First-principles data

L21 Co2FeGe; PBEsol+DMFT; largest lasting moment of a d shell in the paramagnet: 2.572 μB; largest instantaneous moment of a d shell: 2.760 μB
zirconium monosulfide [P4/nmm, no. 129], +1% biaxial strain in the (001) plane; LDA (VWN) (remark: doubtful); mean Fermi velocity: 4.772 10⁵ m/s